| Formula | Symmetry | System | Functional | Electron affinity [eV] |
|---|---|---|---|---|
| Rb2NaLaF6 | I4/m | (100) surface, 6.3 Å film | hybrid DFT (HSE06) | 1.26 |
| orthorhombic RbAlS2 (rubidium aluminum sulfide) | Ama2 | (110) facet, 5.2 Å thick | DFT (r2SCAN) | 2.12 |